DFT-r2SCAN run on amorphous In-Ga-Zn-O (In:Ga:Zn = 3:1:1), In atom (bonded to 4 O; to 5 O without the defect; 2.62 Å from the defect) at an O vacancy holding two H (charge +2; as one H on metal and a hydroxyl; the missing O was bonded to 3 In and 1 Ga; nearest metals Ga at 1.7 Å, In at 2.3 Å, In at 2.6 Å, In at 2.9 Å and In at 3.3 Å) (remark: not checked against measurements; a learned potential made the glass; without the cell's charged background, about 0.2 eV higher per unit of positive charge; with the core hole its sign may differ) finished: initial-state In 1s core-level binding energy shift relative to the In average in the defect-free film = 0.88 eV, initial-state chemical shift of the In 1s XPS binding energy from the same atom's defect-free value = 0.38 eV
DFT-r2SCAN run on zinc-blende SiGe, interstitial carbon, ordered compound, not a random alloy, M_tot(q = +1) = 1 μB, M_tot(q = 0) = 0 μB (remark: from an extrapolated curve; such barriers missed their lab check, and real ones can be far lower) finished: classical hole capture barrier at charge 0 from the configuration coordinate diagram = 0.00 eV
BEEF-vdW on rev-vdW-DF2 geometries run on bare wurtzite ZnO(10-10), ordered monolayer of the thiol C18H38S (R-SH → RS* + H*, R = octadecyl, H* on a surface anion) (remark: this kind of calculation missed its lab check) finished: packing density with the lowest energy per molecule among 2.98, 3.98 and 4.47 = 3.98 molecules/nm²
r2SCAN+rVV10 run on Zr(NEtMe)4 adsorbed on a free monolayer of WSe2, molecular adsorbate, areal density 0.66 nm⁻² (remark: not checked against measurements) finished: E_slab+ads − E_slab − E_ads,free = -0.87 eV
r2SCAN on HSE06 geometries run on monoclinic hafnium oxide (P21/c), iron replacing hafnium, charge -1, spin 5/2, about C1 symmetry, nucleus: O with 3 Hf at 2.11 to 2.23 Å and 1 Fe at 2.20 Å, 2.2 Å from the atom with the most spin finished: quadrupolar coupling constant χ of oxygen-17 = -0.98 MHz, spin density integrated over the atom's Voronoi cell = 0.082 electrons
r2SCAN+rVV10//rev-vdW-DF2 run on C6H6/Al3Ti(110) (Al-terminated) (remark: the same calculation in rev-vdW-DF2 missed its lab check) finished: chemisorption or physisorption energy (negative if bound) = -0.52 eV, E_form using CH4 gas and H2 gas as references = 6.75 eV
B3LYP-D4/C-PCM run on the first transition state in the aqueous cleavage of the Si-O bond of Si(CH3)2(OH)-OSiH3 (a cluster model of a low-k organosilicate) by acid hydrolysis with H3O⁺, 3 further explicit waters, etchant at 1 mol/L, associative path; at this point: Si-O forms and H transfer finished: d(Si–O) for the bond to the leaving group = 1.840 Å, magnitude of the imaginary frequency ν‡ = 139 1/cm, length of the partially formed Si-O bond = 2.265 Å, bond angle between the attacking and departing groups = 169 degrees
DFT-r2SCAN run on amorphous In-Ga mixed oxide with a molar In-to-Ga ratio of 2:1, O atom (bonded to 3 In and 1 Ga; 2.16 Å from the defect) at interstitial H (charge -1; as H on metal; nearest metals In at 1.8 Å, In at 2.2 Å, Ga at 2.3 Å, In at 2.6 Å and Ga at 3.5 Å) (remark: such values missed their lab check; a learned potential made the glass; usually not the lowest form at this charge) finished: ¹⁷O quadrupolar coupling constant C_Q = -2.32 MHz, electric field gradient asymmetry parameter = 0.68
r2SCAN+rVV10 on r2SCAN geometries run on an extra Li atom in hydrogenated amorphous silicon carbonitride (SiCN:H) with 39% H, charge +1, mean over cells (remark: not checked against measurements; the glass is a bond-switching model) finished: migration barrier over 10 Å from the lowest-energy site = 1.06 eV
HISS run on near-interface Si dangling bond backed by three C, SiO2 on 4H-SiC(1-100), 4H-SiC side, 0.4 Å from interface no. 2 (remark: one site in one model; shallow levels aren't counted; a nearby site is lower; a lower state of another sort isn't counted) finished: equilibrium defect charge at E_F − E_V = 0, referenced to the 4H-SiC valence band = 1 e, q at E_F = E_CBM (4H-SiC) = -1 e
B2GP-PLYP-D3(BJ)//ωB97X-D3(BJ) run on the gas-phase dissociative ionization e⁻ + Co(MeCp)(CO)2 → Co(MeCp)(CO) + CO⁺ + 2 e⁻ (remark: not checked against measurements; the double hybrid and the other functionals disagree; spin-contaminated) finished: 0 K thermochemical threshold energy = 16.72 eV
ωB97M-V//ωB97X-D3(BJ) run on gas-phase dissociative electron attachment e⁻ + GeCl(OEt) → Ge(OEt)⁻ + Cl (remark: not checked against measurements) finished: 0 K thermochemical threshold energy = 3.71 eV
RPBE run on Zn at the Σ5 (210)[001] symmetric tilt grain boundary in fcc Rh, one solute atom per 0.81 nm² (remark: only its sign in r2SCAN was checked against measurements) finished: Rice-Wang change in work of separation per solute atom, solute at its most stable site on either fracture surface (negative if embrittling) = -0.65 eV
HSE06-D3(BJ)//r2SCAN+rVV10 run on (101) facet of anatase TiO2, fluorinated with 10.3 F per nm², reaction Ti(hfac)2* + 2 F* → Ti vacancy + TiF2(hfac)2(g) at a top Ti atom (originally bonded to 4 O and 2 F), lateral cell area of 1.16 nm² (remark: not checked against measurements; a state may be metastable; crowded by its periodic images) finished: E_des of the etch product = 2.31 eV
ωB97X-D3(BJ) run on gaseous W(CO)2(PH3)⁻, doublet, anion of: dicarbonyl(phosphine)tungsten finished: r(W-C) (center to ligand) = 1.897 Å, W–P distance = 2.288 Å, θ_C-W-C = 84 degrees, ∠C–W–P = 83 degrees
HSE06-D3(BJ)//r2SCAN+rVV10 run on a-Al2O3 (7.2 OH/nm²), reaction O-H* + SiHCl3 → O-SiHCl2* + HCl, lateral cell area: 1.11 nm² (remark: not checked against measurements; one patch of a glass that a learned potential made; other bonds change too; the slab has a lower form) finished: reaction energy before product desorption, relative to the separated reactants = -1.54 eV, reaction energy between isolated reactants and isolated products = -1.10 eV, byproduct desorption energy, E_des = 0.44 eV